With LDA, we obtain for tetragonal ordered PbHf0.5Ti0.5O3 [No. 107] (remark: doubtful: it includes the strain energy of another functional's geometry) an E_form of -2.71 eV per atom.
Calculations on hexagonal Cd3B2Pb3C2 [No. 187] with PET-OMAD-S (machine-learned potential) yield an E_form of 1.19 eV per atom.
With GGA-PBE, we obtain for orthorhombic Zn2NiH4 [No. 65] (remark: doubtful: it includes the strain energy of another functional's geometry) an E_form of 0.18 eV per atom.
With SCAN, we obtain for monoclinic Nb2CoInS2 [No. 6] (remark: doubtful: it includes the strain energy of another functional's geometry) an E_form of -0.51 eV per atom.
Calculations on monoclinic Ni3Al4 [No. 12] with GGA-PBEsol yield an E_form of -0.41 eV per atom.
Calculations on Zr2SnC MAX phase [No. 194] with revTPSS (remark: doubtful: it includes the strain energy of another functional's geometry) yield an E_form of -0.97 eV per atom.
Calculations on tetragonal ordered Ga0.6Al0.4N [No. 119] with PET-OMat-S (machine-learned potential) yield an E_form of -0.89 eV per atom.
With PBEsol+D3, we obtain for hexagonal ordered GaSe0.75S0.25 [No. 187] (remark: doubtful: it includes the strain energy of another functional's geometry) an E_form of -0.64 eV per atom.
Calculations on Li2TlIn [F-43m] with AM05 yield an E_form of -0.22 eV per atom.
As measured, MgTiO3 (trigonal, R-3) has a formation enthalpy of -1572.6 kJ/mol (298 K). Calculations on cubic perovskite MgTiO3 with GGA-PBEsol yield an E_form of -2.63 eV per atom.
Calculations on Ag3Ni3Sn2 [P-6m2] with r2SCAN+rVV10 (remark: doubtful: it includes the strain energy of another functional's geometry) yield an E_form of 0.10 eV per atom.
Calculations on rhombohedral ordered InAl0.5Ga0.5O3 [No. 146] with GGA-PBEsol yield an E_form of -2.07 eV per atom.
Calculations on tetragonal Ni5Zn4Si [No. 123] with PET-OMat-S (machine-learned potential) yield an E_form of -0.31 eV per atom.
Calculations on BaSrF4 [P4/mmm] with PET-MAD-S 1.6 (machine-learned potential) yield an E_form of -4.23 eV per atom.
Calculations on monoclinic ordered PtS0.5Se1.5 [No. 11] with rev-vdW-DF2 yield an E_form of -0.40 eV per atom.
Calculations on orthorhombic Na3TaNb2O9 [No. 38] with MACE-MPA-0+D3(BJ) (machine-learned potential) yield an E_form of -2.68 eV per atom.
Calculations on CuAuAg6In4 [Cm] with LDA yield an E_form of -0.06 eV per atom.
Calculations on trigonal Cu2NCl [No. 156] with GGA-PBE (remark: doubtful: it includes the strain energy of another functional's geometry) yield an E_form of 0.33 eV per atom.
Calculations on Ta2Nb4AsP5 [Imm2] with GGA-PBEsol yield an E_form of -1.00 eV per atom.
With MACE-MPA-0+D3(BJ) (machine-learned potential), we obtain for LuAlO3 [C2/m] an E_form of -3.46 eV per atom.
Calculations on tetragonal RbNa2FeF5 [No. 127] with PBE+U yield an E_form of -2.74 eV per atom.
With SevenNet-0 (machine-learned potential), we obtain for tetragonal CuZn4O5 [No. 119] an E_form of -1.25 eV per atom.
Calculations on Cs2AgInI6 double perovskite with PBE+D3(BJ) yield an E_form of -1.31 eV per atom.
In the lab, CrP (Pnma) shows a formation enthalpy of -106.7 kJ/mol, or -0.5529 eV/atom (298 K). Calculations on CrP [P63/mmc] with MACE-MPA-0 (machine-learned potential) yield an E_form of -0.12 eV per atom.
With GGA-PBEsol, we obtain for tetragonal SrCuGaP2 [No. 119] an E_form of -0.58 eV per atom.
Calculations on orthorhombic Rb2EuZn7 [No. 63] with PBE+U yield an E_form of -0.01 eV per atom.
Calculations on orthorhombic AlB7As8 [No. 44] with PET-MAD-S 1.6+D3(BJ) (machine-learned potential) yield an E_form of 0.37 eV per atom.
With PET-MAD-S 1.6 (machine-learned potential), we obtain for TiAlN2 [P-4m2] an E_form of -1.46 eV per atom.
Experiment gives Ag2S (β, acanthite, P21/c) a formation enthalpy of -7.6 kcal/mol. Calculations on orthorhombic Ag2S [No. 64] with MACE-MPA-0 (machine-learned potential) yield an E_form of 0.02 eV per atom.
Calculations on Ba3ZrTi2O9 [Pmm2] with GGA-PBEsol yield an E_form of -3.31 eV per atom.
Calculations on monoclinic ordered Hf0.25Zr0.25Ti0.5Si [No. 6] with GGA-PBEsol yield an E_form of -0.88 eV per atom.
Calculations on VSi [Pnma] with PET-OMAD-S (machine-learned potential) yield an E_form of -0.51 eV per atom.